PoO2 (space group Fm-3m) (+1% biaxial strain in the (001) plane) was studied in HISS+SOC, where its computed band gap equals 2.1 eV. Within PBEsol, Cd6ZnTe7 (space group R3m) is found to have an elastic Debye temperature of 166.4 K. Within PBEsol, Ti5WCu2 (space group I4/mmm) is found to have a bulk modulus of 147 GPa. Pb6SSe5 (space group C2/m, monoclinic) was studied in TASK (remark: doubtful), where its mean electron effective mass equals 0.19 m_e. Within PET-OMAD-S (machine-learned potential), vanadium(II) sulfide (space group P-6m2, hexagonal) is found to have an elastic constant C44 of 140.1 GPa, a Poisson's ratio (Hill average) of 0.219, a longitudinal speed of sound in a polycrystal of 7.839 km/s, a transverse speed of sound in a polycrystal of 4.701 km/s and an elastic Debye temperature of 663.7 K. Within PBEsol, TiZrBa2N4 (space group P4mm, tetragonal) (remark: doubtful: two programs disagree under PBEsol) is found to have a mean electronic relative permittivity of 8.613 and a long-wavelength refractive index (mean over directions) of 2.935. Within r2SCAN, Cs2TeI4 (space group I4/mmm, tetragonal) is found to have a lowest optical phonon at the zone centre (negative if imaginary) of 15.17 cm⁻¹. Within Stillinger-Weber (force field), Zn3CdSe2Te2 (space group R3m, rhombohedral) (remark: without LO-TO splitting) is found to have a highest zone-center phonon frequency of 309 cm-1. MgGePAs (space group I212121, orthorhombic) was studied in PBEsol, where its volume equals 23 Å³/atom. Within r2SCAN+SOC, Zn3SiGe2P6 (space group C2) is found to have a hole mass (harmonic mean over directions) of 0.249 m_e and an energy of mixing from ZnGeP2 and ZnSiP2 in the P-4m2 structure of -0.522 meV/atom. Within r2SCAN+D3(BJ)-ATM, PdAg5 (space group Cmmm) (+1.6% biaxial strain in the (100) plane) is found to have a volume of 17 Å³/atom. SnMg2SiN4 (space group I-4, tetragonal) was studied in r2SCAN (remark: without LO-TO splitting), where its highest zone-center phonon frequency equals 787 cm-1. Within SevenNet-l3i5 (machine-learned potential), Bi3InSb4O12 (space group P1, triclinic) (remark: doubtful: it relaxed to a cell whose proportions differ from the given one's by over 8%) is found to have a bulk modulus of 16 GPa. Cu2MnZrTe4 (space group Fmm2) was studied in r2SCAN, where its net magnetic moment equals 0.0 μB/atom. Within PBE0-1/3, ZnSnTe2 (space group P3m1, trigonal) is found to have a computed band gap of 1.4 eV. Within LDA, Sn2AuCu2Ag (space group I4mm, tetragonal) is found to have a density of states within about 0.2 eV of the Fermi level of 0.310 states/eV per atom.